CH2NH* → CH2N* + H* step on the Al-terminated γ-TiAl(110) slab
functional: r2SCAN+rVV10//rev-vdW-DF2
remark: not checked against measurements; the slab's lower magnetic state isn't used
reaction energy at infinite separation of the adsorbed species: -1.05 eV

the reaction SiH3Br* → SiH3* + Br* on Si-terminated Mo5Si3(110)
functional: RPBE//rev-vdW-DF2
remark: not checked against measurements
reaction energy at infinite separation of the adsorbed species: -0.88 eV

reaction Ta((CH3)3CN)(N(CH3)2)* → Ta((CH3)3CN)* + N(CH3)2* on N-terminated ε-TaN(10-11)
functional: optB88-vdW//rev-vdW-DF2
remark: this method puts whole depositions too far uphill
reaction energy at infinite separation of the adsorbed species: 0.39 eV

reaction Ru(dmbd)* → Ru* + dmbd* on Ru(10-11), dmbd: 2,3-dimethylbutadiene
functional: optB88-vdW//rev-vdW-DF2
remark: this method puts whole depositions too far uphill
reaction energy at infinite separation of the adsorbed species: -0.15 eV

SiCl3I* dissociation to SiCl2I* + Cl* over the Ru/Si-terminated CsCl-type RuSi(110) slab
functional: optB88-vdW//rev-vdW-DF2
remark: not checked against measurements
reaction energy at infinite separation of the adsorbed species: -1.12 eV

surface reaction AlI(ads) → Al(ads) + I(ads) on Al/Rh-terminated RhAl(110)
functional: r2SCAN+rVV10//rev-vdW-DF2
remark: this method puts whole depositions too far uphill
reaction energy at infinite separation of the adsorbed species: 0.03 eV

elementary step MoHI3* + H* → MoI3* + H2* on Mo(110)
functional: rev-vdW-DF2
remark: this method puts whole depositions too far uphill; a bond is so stretched that an adsorbate may be little more than its pieces
reaction energy at infinite separation of the adsorbed species: 0.88 eV

Cu2O(100) with 5.6 bridging OH per nm² (a model of copper's native oxide), reaction HfCp(NMe2)3 → Hf(C5H5)(NMe2)2* + NMe2* (with further changes of bonds; HfCp(NMe2)3 = (cyclopentadienyl)tris(dimethylamido)hafnium), 1.43 nm² cell
functional: rev-vdW-DF2//r2SCAN+rVV10
remark: not checked against measurements; other bonds change too
reaction energy from the separated reactants to the adsorbed products: -1.70 eV

amorphous Si3N4 with 4.3 NH2 and 4.3 NH per 100 Å² of surface, reaction nPrCOOH → C4H7O2* + H* (by O-H scission, opening one of the surface's Si-N bonds; nPrCOOH = butanoic acid), surface cell area 1.16 nm²
functional: HSE06-D3(BJ)//r2SCAN+rVV10
remark: not checked against measurements; its edge-sharing tetrahedra may be unusually reactive; one patch of a glass that a learned potential made; the slab has a lower form
reaction energy from the separated reactants to the adsorbed products: -1.12 eV

elementary step cyclo[CCCHCHCHCH]_ads → cyclo[CCCCHCHCH]_ads + H_ads at the Al-terminated Al3Ti(110) surface
functional: optB88-vdW//rev-vdW-DF2
remark: not checked against measurements
reaction energy at infinite separation of the adsorbed species: 0.65 eV

clean Pt(111), reaction Mo(PhEt)2 → Mo(PhEt)* + PhEt* (Mo(PhEt)2 = bis(ethylbenzene)molybdenum), surface cell area 1.07 nm²
functional: r2SCAN+rVV10
remark: not checked against measurements; a structure isn't fully relaxed; its electronic state is in doubt
reaction energy from the separated reactants to the adsorbed products: -3.88 eV

CH3NH* → CH3N* + H* on N/Ti-terminated TiN(100)
functional: RPBE//rev-vdW-DF2
remark: not checked against measurements
reaction energy at infinite separation of the adsorbed species: 0.81 eV